{"compound": "cubic Zn₃Ti₃N", "space_group": "Fd3̄m", "system": "tin substituting for titanium (SnTi), 1 in 12", "method": "MACE-MPA-0 (machine-learned potential)", "energy of substitution [eV]": 2.7}
{"compound": "Cu6Zn6In", "space_group": "C2/m", "system": "neutral Cu-on-Zn antisite (site 3 of 3), 26-atom cell", "method": "GGA-PBEsol", "DOS within ~0.4 eV of E_F [states/eV per atom]": 0.247}
{"compound": "ZnMoO4", "space_group": "P2/c", "system": "Mg substituting for Mo, 1 in 4", "method": "SOGGA11", "total spin magnetic moment of the cell [Bohr magnetons]": 4, "largest single-site spin moment (m_max) [Bohr magnetons]": 0.701}
{"compound": "Hf4TaNb3N4", "space_group": "I4mm", "method": "PBEsol+DMFT", "largest screened d-shell local moment in the paramagnetic phase [Bohr magnetons]": 0.091, "max. d-shell μ_inst [Bohr magnetons]": 1.704, "mass enhancement m*/m": 1.054}
{"compound": "tetragonal MnW₃V₄", "space_group": "P4/mmm", "system": "(1 1 0) slab, 8.5 Å film", "method": "HSE", "remark": "doubtful: it includes the strain energy of another functional's geometry", "surface formation energy [J/m²]": 3.3}
{"compound": "tetragonal CuAu₄", "space_group": "I4/m", "system": "(1 0 0) slab, 12.8 Å film", "method": "HSE", "remark": "doubtful: it includes the strain energy of another functional's geometry", "surface formation energy [J/m²]": 1.2, "experiment": "Cu0.2Au0.8 (alloy): mean surface energy 1.14 J/m² (1123 K)"}
{"compound": "tetragonal Ti₈CN₃", "space_group": "P4̄m2", "system": "sulfur substituting for nitrogen (SN) (site 1 of 2), 1 in 6", "method": "MACE-MPA-0 (machine-learned potential)", "energy of substitution [eV]": 2.2}
{"compound": "scheelite-type TcCsO₄", "space_group": "I4₁/a", "system": "(1 0 0) slab, 9.0 Å film", "method": "HSE", "calculated minimum direct energy gap [eV]": 4.655}
{"compound": "monoclinic La₃PSe₂", "space_group": "C2/m", "system": "(0 1 0) slab, 19.1 Å film", "method": "PET-OMat-S (machine-learned potential)", "surface formation energy [J/m²]": 1.1}
{"compound": "hexagonal Al₂InC", "space_group": "P6₃/mmc", "system": "(101̄0) slab, 13.5 Å film", "method": "PET-OMAD-S (machine-learned potential)", "surface formation energy [J/m²]": 1.2}
{"compound": "monoclinic NbRhSe₂Te₂", "space_group": "Pm", "system": "2D slab, 1 layer", "method": "r²SCAN+D3(BJ)", "energy of cleavage [J/m²]": 0.4}
{"compound": "GaCo₃", "system": "film with its surfaces parallel to the (100) planes, about 7 Å thick, with Sn for the outermost Ga", "method": "GGA-PBEsol", "DOS within ~0.2 eV of E_F [states/eV per atom]": 1.431, "spin polarization near E_F [%]": -67.31, "largest single-site spin moment (m_max) [Bohr magnetons]": 1.738}
{"compound": "hexagonal AlFe₃Nb₂", "space_group": "P6₃/mmc", "method": "MS1", "DOS within ~0.4 eV of E_F [states/eV per atom]": 0.785, "spin polarization near E_F [%]": 18.61, "largest single-site spin moment (m_max) [Bohr magnetons]": 1.767}
{"compound": "trigonal Al₃Co", "space_group": "P3̄m1", "system": "(112̄0) slab, 8.4 Å film", "method": "SevenNet-l3i5 (machine-learned potential)", "surface formation energy [J/m²]": 1.3}
{"compound": "tetragonal WSnCdO₆", "space_group": "P4₂nm", "system": "neutral oxygen-site vacancy (VO) (4-fold site), 36-atom cell, from the pure elements", "method": "LDA", "remark": "doubtful: it includes the strain energy of another functional's geometry", "defect formation energy [eV]": 4.1}
{"compound": "monoclinic AlFeLa₂O₆", "space_group": "C2/m", "system": "zinc substituting for aluminum (ZnAl), 1 in 4", "method": "DD-RSH-CAM", "remark": "not the ground state", "calculated max. energy gap near E_F [eV]": 3.985, "calculated HOMO-LUMO energy gap ΔE_HL [eV]": 0.000, "total spin magnetic moment of the cell [Bohr magnetons]": 19, "largest single-site spin moment (m_max) [Bohr magnetons]": 4.325}
{"compound": "trigonal HgGeS", "space_group": "P3m1", "system": "(112̄0) slab, 10.7 Å film", "method": "HSE", "calculated minimum direct energy gap [eV]": 1.571}
{"compound": "Sb4S3Se3", "space_group": "Pmc21", "system": "sheet, 1 layer", "method": "r²SCAN+D3(BJ)", "average nearest-neighbor distance ⟨d_NN⟩ [Å]": 2.541, "vertical height h between the lowest and highest atoms [Å]": 7.026, "lattice parameter a [Å]": 3.864, "unit-cell parameter b [Å]": 9.457}
{"compound": "monoclinic TlHCl₂", "space_group": "P2₁/m", "method": "rVV10", "effective mass of electrons [m_0]": 0.52}
{"compound": "tetragonal FeZr₂Si₂", "space_group": "P4/mbm", "system": "(1 0 0) slab, 6.1 Å film", "method": "r²SCAN", "average nearest-neighbor distance ⟨d_NN⟩ [Å]": 2.434, "film thickness (nucleus to nucleus) [Å]": 5.098, "smallest interatomic separation [Å]": 2.239}
{"compound": "tetragonal YbOBr", "space_group": "P4/nmm", "system": "2D slab, 1 layer", "method": "HSE06+D3(BJ)", "energy of cleavage [J/m²]": 0.5}
{"compound": "Sc3Au2Zn4", "space_group": "C2/m", "method": "HSE", "DOS within ~0.4 eV of E_F [states/eV per atom]": 0.391}
{"compound": "trigonal MnS₂O₆F₂", "space_group": "P3̄", "system": "2D slab, 3 layers", "method": "HSE06+D3(BJ)", "net spin moment [Bohr magnetons per atom]": 0.5}
{"compound": "monoclinic Cr₂CaSe₄", "space_group": "P2/m", "system": "sulfur substituting for selenium (SSe) (4-fold site), 1 in 16", "method": "TASK", "total spin magnetic moment of the cell [Bohr magnetons]": 24, "largest single-site spin moment (m_max) [Bohr magnetons]": 3.183}